Task: estimate the PET-OMat-S (machine-learned potential) result for the (110) surface of Na2CdPb (space group F-43m) (5.3 Å film).
Answer: surface formation energy 0.2 J m⁻²